Simulation summary

With ωB97M-V//r2SCAN+rVV10, we obtain for trimethylindium adsorbed on a full inhibitor layer of (dimethylamino)trimethylsilane (bound by SiMe3(NMe2) + H* → SiC3H9* + C2H7N; 2.8 per nm²) on amorphous SiO2 with 4.1 OH/nm² (slab cell with a surface area of 1.45 nm²) (remark: not checked against measurements; one patch of a glass that a learned potential made; the slab has a lower form) a non-dissociative adsorption energy (negative if bound) of -0.71 eV. With ωB97M-V/C-PCM//B3LYP-D4, we obtain for the aqueous cleavage of the Si-N bond of Si(OH)3-NH2 (a cluster model of silicon nitride) by water (helped by acetic acid) (3 further explicit waters, etchant at 1 mol/L, associative path) (remark: this method missed its lab check; the change with temperature is unreliable; ωB97M-V's Si-N barriers are far below those from measured etch rates) a log10(k_Eyring/s⁻¹) per bond at 80 °C with 1 mol/L etchant of 7.6. Calculations on a Si atom (bonded to 3 O at 1.67 to 1.78 Å and 2 C at 1.95 to 2.09 Å; bonded to the added C; 1.2 Å into the amorphous SiO2 from the interface at the C face (000-1) of 4H-SiC) at interstitial C (charge -1; spin moment 1 μB; 0.4 Å into the amorphous SiO2 from the interface at the C face (000-1) of 4H-SiC) in a stack of SiO2/4H-SiC (polar faces, model 3) with r2SCAN ΔSCF on HSE06 geometries (remark: atoms' shifts narrowly missed their lab check; one small model of the interface; the mean of any spin-split line; a lower structure may be missing; the frozen core made Si's shifts 12% too large in test molecules; includes this model's interface dipole; not converged with the cell's size) yield a Si 2p XPS peak shift toward higher binding energy relative to the mean line inside defect-free 4H-SiC of 0.78 eV. Calculations on a-InGaZnO4 (cooled at 270 K/ps) with interstitial H (sample #8, 168 atoms) with HISS + transition-state theory with r2SCAN prefactors (remark: a learned potential made the glass; the activation energy is too high, to judge by measurements; the highest saddle's energy is only estimated) yield a log10 D (cm²/s) at 100 °C, q = +1 of -17.7, a log10 D (cm²/s) at 200 °C, q = +1 of -14.1, a log10 D (cm²/s) at 300 °C, q = +1 of -11.8 and a log10 D (cm²/s) at 400 °C, q = +1 of -10.2. With r2SCAN+rVV10, we obtain for Ag on Mo's site in free-standing monolayer 2H-MoS2 (remark: such values missed their lab check) a (−/2−) CTL above the VBM of 2.27 eV, a (−/2−) CTL below the CBM of -0.50 eV and a defect level ε(-1/-2) with respect to the vacuum level of -3.89 eV. Calculations on hexagonal Ti2AlN (space group P6_3/mmc, #194) with PBEsol on rescaled r2SCAN geometries yield an enthalpy of formation of -1.29 eV atom⁻¹. With transition-state theory on r2SCAN+rVV10, we obtain for tetrakis(dimethylamido)titanium adsorbed on a full inhibitor layer of butanethiol (bound by BuSH + OH* → C4H9S* + H2O; 2.7 per nm²) on amorphous TiO2 with 4.1 OH/nm² (supercell area 1.46 nm², p_gas = 10 Pa) (remark: not checked against measurements; one patch of a glass that a learned potential made; with estimated vibrations) a log₁₀ of the equilibrium fractional surface coverage of the undissociated molecule at 250 °C, reactions excluded of -6.9. With r2SCAN+rVV10, we obtain for one Bi atom on free-standing graphene with a divacancy whose 4 rim atoms are each terminated by one H (remark: this method missed its lab check) an E_ads at the most favorable site, referenced to the isolated atom, positive for binding of -0.06 eV, a saddle-point energy for permeation relative to the free atom of 3.86 eV, a ΔE at the most stable site vs. bulk Bi of 2.61 eV, a saddle-point energy for Bi permeation through the sheet, relative to bulk Bi of 6.40 eV, a lowest-energy-site energy with respect to an adatom on the pristine monolayer of 0.24 eV and an energy change from an adatom on the pristine sheet to the transition state for crossing the sheet of 4.03 eV. With harmonic transition-state theory on rev-vdW-DF2, we obtain for SiHCl2* ⟶ SiHCl* + Cl* at the Si-terminated (011) facet of PtSi (lattice constants b < a < c) (remark: this method missed its lab check on barriers; no saddle was found on the path) a lg(k_fwd/s⁻¹) at 200 °C of 10.1, a lg(k_fwd/s⁻¹) at 300 °C of 10.7, a lg(k_fwd/s⁻¹) at 400 °C of 11.1 and a log10 k_b (s⁻¹ per site, unit coverages) at 300 °C of 7.8. Calculations on the band of the antisymmetric C-F stretch of CF bonded to C and two F (mixed with the skeletal bend at C bonded to C and three F; the higher in wavenumber of 2 such; one mode per cell) at the reacting site after the step OH* + CF3COOH → O2CCF3* + H2O on hydroxylated monoclinic HfO2(-111) slab carrying 2.3 bridging and 2.3 terminal OH groups per square nanometer (A_cell = 1.3 nm²) with GGA-PBEsol (remark: not checked against measurements; the product may have lower forms) yield an infrared band strength per cell for out-of-plane polarisation of 120 km/mol. With r2SCAN ΔSCF, we obtain for a zirconium monovacancy in zircon (ZrSiO4) (charge -4, atom: O with 1 Si at 1.59 Å and 1 Zr at 2.06 Å, 2.2 Å from the defect) (remark: such values missed their lab check) an E_B(O 1s) − E_B(O 1s, perfect crystal) of -2.22 eV, an initial-state O 1s binding-energy shift with respect to the pristine crystal of -2.25 eV and a final-state relaxation contribution to the O 1s BE shift from the perfect-lattice value of 0.03 eV. Calculations on O2 as a molecular interstitial in an amorphous oxide with cation composition In:Zn = 1:5 (at a site next to a void, relaxing in charge state 0 to triplet O2 with one O not bonded to any metal and the other bonded to Zn at 2.34 Å, Fermi level at the CBM, relative to O2 gas) with DD-PBE0 (remark: a learned potential made the glass; not checked against measurements, and a related check on crystals missed; without dispersion; one site in one model; includes a lasting rearrangement of the glass) yield an E_f (q = 0) of 1.38 eV, an E_f (q = -1) of -0.05 eV and an E_f (q = -2) of 0.06 eV. With GGA-PBEsol, we obtain for the band of the bend of SiH bonded to Ge and two Si (2 modes per cell) at the reacting site after the step SiH4(g) → SiH3* + H* (at two bonded surface atoms (bare Ge and bare Ge)) on otherwise H-covered Si(110) (1.3 nm² cell) (remark: not checked against measurements; the product may have lower forms; rough, from few k-points) an IR intensity per cell summed over both in-plane directions of 550 km/mol. Calculations on interstitial Cu in β-Ga2O3 (space group C2/m) (charge +1, no free-carrier scattering, 1e20 defects/cm³, averaged over directions) with PBEsol (partly with r2SCAN force constants) + T-matrix and Boltzmann transport (remark: the same calculation in r2SCAN missed its lab check on dopants that give free carriers; the defect's scattering is probably a little low) yield a κ_ph at 300 K for a 20 nm phonon-boundary scattering length of 5.11 W/(m K), a κ_ph at 300 K for a 100 nm phonon-boundary scattering length of 7.91 W/(m K) and a κ_ph at 300 K for a 1000 nm phonon-boundary scattering length of 11.7 W/(m K). With r2SCAN + Landauer transport, we obtain for Mn in the Σ = 5 (210) symmetric tilt boundary of fcc Cu, tilt axis [001] (dopant on Cu site, 1.17 dopant atoms/nm²) (remark: this method missed its lab check on pure metals' clean boundaries; what a magnetic solute adds depends strongly on the functional; may not be converged) a spin-up specific resistance of 0.294 fΩ m² and a spin-down areal resistance of 0.398 fΩ m². With DD-RSH-CAM, we obtain for a molybdenum substitutional on indium in zinc-blende InP a ZPL for capture of a valence-band hole (initial charge state 0) of 1.01 eV, a Franck–Condon relaxation energy on hole trapping by the 0 charge state of 0.24 eV, an average phonon energy for hole capture in charge state 0 of 29 meV, a lower limit of the Huang-Rhys parameter for hole capture at q = 0 of 8.4, a classical activation barrier to radiationless hole capture at a centre of charge 0 of 0.62 eV and a vertical emission energy for radiative hole capture by the 0 state of 0.77 eV.